First-principles data

KCeTe₄ in P4/nbm by r²SCAN+rVV10 => conduction-band effective mass parallel to the ab plane 1.1 m₀, effective electron mass in the c direction 37 m₀
C₁₆H₁₇NO₅ in P1̄ by r²SCAN+rVV10 => volume 8.7 Å³/atom
Hf₂Ti₃Ge₄ in P2₁/c by r²SCAN => product of resistivity and electron mean free path along the least favourable axis 24.8 ×10⁻¹⁶ Ω m²
Ca₈IrGa₂ in C2/m by r²SCAN => zz component of the Ga electric-field-gradient tensor in its principal axis system -5.08 ×10²¹ V/m², (V_xx − V_yy)/V_zz at the Ga site 0.72, abs(C_Q) for Ga 21.0 MHz, highest ν_NQR(Ga) 11.4 MHz
RbFeCl3·2H2O in Pcca by r²SCAN+U shifted to the HSE06 gap => RI at 589 nm (along a) 1.71, n_b(589 nm) 1.64, refractive index along the c axis at 589 nm 1.67
CrMoN₂ in P6₃/mmc by r²SCAN (remark: metallic, and in good metals electrons carry most of the heat) => Pugh's ductility index (B/G) 1.64, longitudinal wave speed c_L 8.01 km s⁻¹, S-wave velocity V_S 4.64 km s⁻¹, mean sound velocity v_m 5.15 km s⁻¹, Debye temperature θ_D 724 K, theoretical minimum κ_L 2.1 W/m-K
Na2UB2O7 in C2/c by r²SCAN => calculated electronic band gap 2.32 eV
Ca₅ZnPb₃ in P6₃/mcm by HSE => calculated electronic band gap 0.00 eV
CaCdCoF6 in P-31c by r²SCAN+U => average Ca Bader charge 1.68 e, average Cd Bader charge 1.53 e, average Co Bader charge 1.54 e, average F Bader charge -0.79 e
Sc3RhAl2 in P4/mmm by r²SCAN => mean imaginary dielectric constant ε₂ due to interband transitions at wavelengths of 800 to 2500 nm 21
K₂AcBiS₄ in P2/m by HSE => calculated electronic band gap 2.69 eV
RbScI4 in C2/c by r²SCAN+rVV10 => average Rb Bader charge 0.85 e, average Sc Bader charge 1.81 e, average I Bader charge -0.67 e
KMnAcCl₆ in P3̄1c by r²SCAN+U+rVV10 => heat of formation -2.24 eV atom⁻¹
LaYPd₅Ge₂ in P4/mmm by r²SCAN => density of electronic states at ε_F 0.37 per eV per atom
NbSbO5 in C2/c by r²SCAN => hole effective mass perpendicular to the bc plane 1.5 m₀, hole eff. mass (b direction) 1.6 m₀, hole effective mass along c 3.8 m₀
Cu2Sn in Fd-3m by r²SCAN => Cu-3d N(E_F) per eV per Cu atom 0.089, Sn-5s N(E_F) per eV per Sn atom 0.12, Sn-5p N(E_F) per eV per Sn atom 0.40
RaBe2N2 in I4/mcm by r²SCAN => m* of holes parallel to the (001) plane 1.4 m₀
C₉H₆N₃O₇Tb in P1̄ by r²SCAN+rVV10 shifted to the HSE06 gap => real part of the refractive index at 589 nm with the electric field 10° off the a axis 1.63, 589 nm refractive index for polarization 40° off the c-axis 1.92, principal refractive index at 589 nm (31° from b) 2.02
SrNi2Al5 in Immm by r²SCAN => interband imaginary permittivity ε″ at 3 eV 16, interband imaginary permittivity ε″ at 5 eV 6.7
Fe₂CuZn in Cmm2 by r²SCAN => average Fe Bader charge 0.09 e, average Cu Bader charge -0.18 e, average Zn Bader charge 0.00 e
C₁₄H₂₀O₃ in P1̄ by r²SCAN+rVV10 => average C Bader charge 0.21 e, average H Bader charge 0.03 e, average O Bader charge -1.14 e
LaRuZn₄ in Cmmm by r²SCAN => volume 20.1 Å³/atom
C₂₀H₂₆Cl₄F₂N₈P₄ in P1̄ by r²SCAN+rVV10 shifted to the HSE06 gap => n(0) 1.73, electronic contribution to the dielectric constant 3.00, n(589 nm) 1.76, long-wavelength birefringence 0.142, Δn(589 nm) 0.158, Abbe's number 36
Zr₃RhAl₃ in Cmcm by r²SCAN => volume 18.6 Å³/atom
NaMn2H2Si3BO11 in P-1 by r²SCAN+U => bulk modulus B 84 GPa
CsNdTe₂ in R3̄m by r²SCAN+rVV10 => energy offset between the first and second valence bands 0.00 eV
BaCu₂BSe₄ in I4̄2m by r²SCAN => mean Bader atomic volume of barium 24.6 Å³, mean Bader atomic volume of copper 16.2 Å³, mean Bader atomic volume of boron 6.6 Å³, mean Bader atomic volume of selenium 27.3 Å³
MgAgP in F4̄3m by r²SCAN + SOC => spin-orbit split-off energy 0.057 eV, SOC-induced valence-band spin splitting 0.00 meV, energy separation of the spin-split conduction bands 0.00 meV
C16H8Br2F4N2 in P-1 by r²SCAN+rVV10 => electron effective mass along an axis tilted 15 degrees from [111] 6.2 m₀, electron effective mass along an axis tilted 8 degrees from [011̄] 8.4 m₀, electron effective mass at 12° from the a axis 25 m₀
Rb3NaIrO4 in C2/c by r²SCAN => cohesive energy with SOC 3.72 eV atom⁻¹
KNaAl2H8 in R-3m by HSE => calculated E_g^dir 6.36 eV, calculated SOC-corrected band gap 5.93 eV
Ti₆MoRu₅ in Immm by r²SCAN => ω_p 4.99 eV, √⟨v_F²⟩ 5.85 ×10⁵ m/s, figure of merit ρ_0λ 12.6 ×10⁻¹⁶ Ω m², min. plasma freq. 4.83 eV, ω_p,max 5.27 eV, ρ × λ (best axis) 11.4 ×10⁻¹⁶ Ω m²